As1 Ga4 N3 (space group P3m1, No. 156) was studied in r2SCAN+SOC, where its cell volume per atom equals 13.8 Å³/atom.
ordered Cd0.75Hg0.25F2 (space group Pm, No. 6) was studied in r2SCAN, where its average distance between Hg and its 7 nearest neighbours equals 2.376 Å and its average distance between Cd and its 7 nearest neighbours equals 2.320 Å.
B1 Hf2 Se1 (space group R3m, No. 160) was studied in HSE06, where its N(E) within ~0.2 eV of E_F equals 0.327 states/eV per atom and its average Fermi velocity equals 5.396 10⁵ m/s.
Al1 B1 P2 (space group P3m1, No. 156) (ε_[11-20] = -2%, uniaxial) was studied in HSE06, where its computed bandgap energy equals 0.92 eV.
Within PET-OMAD-S (machine-learned potential), InAlSe2 (space group C2/m) is found to have a lowest zone-centre optic mode frequency (negative when imaginary) of 36.45 cm⁻¹.
Within optPBE-vdW, Ge1 S3 Sb1 (space group R-3, No. 148) is found to have a computed lowest direct bandgap of 0.592 eV.
Within RPA@r2SCAN, molybdenum diarsenide (space group P-6m2, No. 187) is found to have a ΔE_f of -0.21 eV/atom.
Within PBEsol, Cu2 Mo1 Ru3 (space group P4/mmm, No. 123) is found to have a lowest zone-centre optic mode frequency (negative when imaginary) of 100.2 cm⁻¹.
Within r2SCAN, ordered In0.2Al0.8P0.8Sb0.2 (space group R3m, No. 160) (uniaxial strain ∥ [11-20]: +3%, transverse dimensions constant) is found to have a computed bandgap energy of 0.51 eV.
Within r2SCAN+rVV10, Cs2 Cu1 F6 K1 (space group Fm-3m, No. 225) ((111) biaxial strain, ε = -1.6%) is found to have a maximum spin magnetic moment on a single atom of 1.231 μB, a strain energy per atom of 1.971 meV per atom and a mean in-plane stress (negative in compression) of -1.161 GPa.
Mg2Zn3S4Se (space group I-4m2) was studied in r2SCAN (remark: without LO-TO splitting), where its highest Γ-point phonon frequency equals 401 cm⁻¹.
InAl4P4As (space group R3m) (+2% uniaxial strain along [1-100], other dimensions held) was studied in HSE06, where its computed lowest direct bandgap equals 2.635 eV.
Mo1 S1 Te1 (space group Cm, No. 8) (ε_[010] = +1.5%, uniaxial) was studied in r2SCAN+D3(BJ) (remark: without LO-TO splitting), where its highest Γ-point phonon frequency equals 411 cm⁻¹.
Within MACE-MPA-0 (machine-learned potential), Sc2HfMn (space group P4/mmm) is found to have a C44 of 41.73 GPa, a Poisson's ratio ν_H in the Hill approximation of 0.257, a longitudinal acoustic velocity (polycrystalline average) of 3.626 km s⁻¹, a transverse wave speed c_T in a polycrystalline solid of 2.074 km s⁻¹ and a Debye temperature Θ_D from the average sound velocity of 251.6 K.
Al1 Hf2 Ni2 Sb1 (space group I-42d, No. 122) was studied in HSE06, where its ΔE_f equals -0.74 eV/atom.
Within MS1, TiCu3Al2 (space group P4/mmm) (remark: doubtful: it includes the strain energy of another functional's geometry) is found to have a ΔE_f of -0.30 eV/atom.
Within PET-MAD-S 1.6 (machine-learned potential), Re3 Ta1 (space group P2/m, No. 10) (remark: without LO-TO splitting) is found to have a highest Γ-point phonon frequency of 176 cm⁻¹.
lithium aluminum oxide (space group I-42d, No. 122) was studied in AFQMC, where its cohesive energy of the solid equals 5.681 eV/atom.
Within HSE06, Ag1 Au2 In3 (space group R3m, No. 160) is found to have a N(E) within ~0.2 eV of E_F of 0.280 states/eV per atom.
Within GW (G₀W₀@PBE), BeCdGe2P4 (space group I-4) is found to have a computed lowest direct bandgap of 1.960 eV.
B4 V3 (space group Immm, No. 71) (ε_[100] = +2%, uniaxial) was studied in r2SCAN, where its N(E) within ~0.2 eV of E_F equals 0.384 states/eV per atom, its strain energy per atom equals 6.320 meV per atom and its uniaxial stress (tension positive) equals 11.91 GPa.
ordered Mg0.5Hg0.5Se (space group P3m1, No. 156) was studied in MS-PBEl, where its cell volume per atom equals 28.4 Å³/atom.
In3GaP3As (space group Cm) (+2.4% biaxial strain in the (001) plane) was studied in HSE06, where its computed bandgap energy equals 0.86 eV.
Al5 Hf1 (space group Cmmm, No. 65) (ε_[001] = +1%, uniaxial) was studied in r2SCAN, where its cell volume per atom equals 16.7 Å³/atom.